{"formula": "trigonal SnSeTe", "sg": "P3m1", "xc": "rSCAN", "remark": "doubtful: it includes the strain energy of another functional's geometry", "formation energy [eV/atom]": -0.17}
{"formula": "tetragonal SrMgSe2", "sg": "P4/mmm", "xc": "DFT (PBEsol)", "formation energy [eV/atom]": -1.52}
{"formula": "monoclinic GdAu6In6", "sg": "C2/m", "xc": "PBE+U", "formation energy [eV/atom]": -0.26}
{"formula": "HfZrS4", "sg": "C2/m", "xc": "optB88-vdW", "remark": "doubtful: it includes the strain energy of another functional's geometry", "formation energy [eV/atom]": -1.81}
{"formula": "rhombohedral ordered Cu3P1.5As0.5", "sg": "R-3m", "xc": "PET-OMAD-S (machine-learned potential)", "formation energy [eV/atom]": 0.12}
{"formula": "monoclinic FeZn5O6", "sg": "Cm", "xc": "DFT (PBE)", "formation energy [eV/atom]": -1.31}
{"formula": "Ni2Ag3Cu2Ga", "sg": "Pmmm", "xc": "SCAN", "remark": "doubtful: it includes the strain energy of another functional's geometry", "formation energy [eV/atom]": 0.08}
{"formula": "cubic Zr3TaC4", "sg": "Pm-3m", "xc": "PW91", "formation energy [eV/atom]": -0.91}
{"formula": "tetragonal ThSbS", "sg": "P4/nmm", "xc": "DFT (r2SCAN)", "formation energy [eV/atom]": -1.55}
{"formula": "cubic Rb3ScI6", "sg": "Fm-3m", "xc": "DFT (PBE)", "formation energy [eV/atom]": -1.49}
{"formula": "tetragonal BaSn2P2", "sg": "I4/mmm", "xc": "RPBE", "remark": "doubtful: it includes the strain energy of another functional's geometry", "formation energy [eV/atom]": -0.17}
{"formula": "HgPbS2", "sg": "P-6m2", "xc": "PET-OMAD-S (machine-learned potential)", "remark": "doubtful: it includes the strain energy of another functional's geometry", "formation energy [eV/atom]": -0.13}
{"formula": "Ge2Ga2Te5", "sg": "R3m", "xc": "DFT (LDA)", "formation energy [eV/atom]": -0.15}
{"formula": "Pb7S4Se3", "sg": "R-3m", "case": "R-3m order with 14% unlike pairs", "xc": "AM05", "formation energy [eV/atom]": -0.52}
{"formula": "Si2CGe", "sg": "R3m", "xc": "DFT (r2SCAN)", "formation energy [eV/atom]": 0.38}
{"formula": "trigonal In2CS", "sg": "P3m1", "xc": "DFT (LDA)", "formation energy [eV/atom]": 0.23}